Calculated properties

formula & symmetry & method & B$_0$ [GPa] \\
\hline
SnP$_4$O$_{12}$ & Pbcn, No. 60 & DFT (r2SCAN) & 22 \\